Computed values

Within PET-OMat-S+D3(BJ) (machine-learned potential), Te substituting for As (site 1 of 3) in In2Ga3As3Sb2 (Cm) (1 in 9) is found to have a substitution energy of 0.06 eV.